Computed values

We ran LDA on h-BN [P63/mmc] (-2.25% biaxial strain in the (0001) plane, other dimensions held) and found that its average electron effective mass is 0.51 m_0.
When CaPdF4 [I4/mcm] is calculated with PBE, the average electron effective mass is 1.65 m_0.